DFT results

At the r²SCAN level, NiCuZn (#15) shows a calculated band gap of 0.00 eV. According to HSE06, C18H16O3 (#2) has a calculated band gap of 4.20 eV. According to r2SCAN+U, Ca2CoSbO6 (#11) has a calculated band gap of 1.86 eV. At the r²SCAN level, Y5Zn (#123) shows a calculated band gap of 0.00 eV. According to HSE06, ordered HgTe0.25S0.75 (#31) has a calculated band gap of 0.28 eV. At the HSE06 level, Cu2ZnSiSe4 (copper zinc silicon selenide) (#31) shows a calculated band gap of 1.68 eV. Measurements on Cu2ZnSiSe4 (Pmn21) find a band gap of 2.2 eV (orthorhombic, wurtzite-derived). According to HSE06, LiAgMnCl6 (P-31c) has a calculated band gap of 0.94 eV. At the r²SCAN level, Sr2TbCu2GaO7 (#46) (remark: 4f levels left out) shows a calculated band gap of 0.47 eV. At the r2SCAN+rVV10 level, C16H14O10 (#2) shows a calculated band gap of 2.68 eV. According to HSE06, PaIBr6 (#12) has a calculated band gap of 2.60 eV. According to HSE06, La2O2Te (lanthanum oxytelluride) (#139) has a calculated band gap of 2.78 eV. At the GW (G₀W₀@r2SCAN) level, SiS2 (P21/c) shows a calculated band gap of 4.87 eV.